According to r²SCAN+rVV10, a surface Si atom (bonded to 3 C, and to C of the adsorbate; 0.1 Å below the adsorbate-free surface's top heavy atom) beside intact adsorbed acetylacetone (enol) on non-passivated (11-20) surface of 4H-SiC (coverage 0.93 per nm²) (remark: at best metastable, as a reacted form is lower) has a min. Si-C bond distance of 1.82 Å, a longest Si–C bond length of 1.89 Å and a Si–C bond length to the adsorbate of 1.92 Å.

At the r²SCAN+rVV10 level, a Si atom (in C3H9Si; bonded to 3 C, and to O of the surface) of reacted SiMe3(NHSiMe3) (split into C3H10NSi (on Hf) and C3H9Si (on O)) on bare m-HfO2(001) surface (coverage 0.95 per nm²) (remark: the surface is metastable, as it has a lower form; other products may be lower) shows a min. Si-C bond distance of 1.85 Å, a longest Si–C bond length of 1.87 Å, a silicon–oxygen bond distance to the surface of 1.69 Å and a height above the topmost non-hydrogen atom of the adsorbate-free surface of 1.7 Å.